crystal & symmetry & theory & result \\
\hline
YSr$_2$SbO$_6$ & R$\bar{3}$, no. 148 & r²SCAN & density 5.68 g/cm³; energy above competing phases 7 meV/atom; cohesive energy 5.67 eV/atom \\
IrDySi$_3$ & I4mm, no. 107 & r²SCAN & density 8.60 g/cm³; energy above competing phases 3 meV/atom; states at Fermi level 0.25 per eV per atom \\